Crystal  Space group  System  Method  Remark  Calculated band gap [eV]  expt.
Pd2Pt7AuAg  Cm, #8  -  DFT (r2SCAN)  -  0.00  -
C2H3P  Cmc2_1, #36  at p = 4.5 GPa  HSE06+D3  -  3.43  -
ScInSe2  P-3m1, #164  at the lattice parameters of ScInTe2  DFT-PBEsol  -  0.00  -
Kr  Fm-3m, #225  -  DFT (LDA)  -  6.80  Kr (solid, Fm-3m): band gap = 11.7 eV (20 K, optical absorption)
Br  Cmce, #64  -  evGW0@PBEsol  -  2.50  -
Ta3HfO8  Pmmm, #47  -  DFT-PBEsol  doubtful: the cell isn't fully relaxed  0.00  -
MgCePd2P2  P-3m1  on the lattice of MgCeNi2P2  N12-SX  -  0.00  -
Ca3CoO  Pm-3m, #221  -  hybrid DFT (HSE06)  -  0.00  -
ZnHg2SSe2  P3m1  at 6 GPa  PBEsol+D3(BJ)  -  0.00  -
Zn6Hg2S6TeSe  Imm2, #44  -  revPBE0  -  2.40  -
CaAuSb  P6_3mc, #186  biaxially strained by +2.4% in the (10-10) plane  DFT (r2SCAN)  -  0.00  -
stannite-type CuMn2InSe4  I-42m  -  hybrid DFT (HSE06)  -  1.90  -